| Compound | Symmetry | Theory | Result |
|---|---|---|---|
| LiLa2CoO6 | R-3 | DFT (r2SCAN) | ΔE vs. competing phases -9 meV per atom |
| Ca2Tb2Se5 | P-3m1 | r2SCAN+rVV10 | mean atomic volume 27.3 Å³ per atom |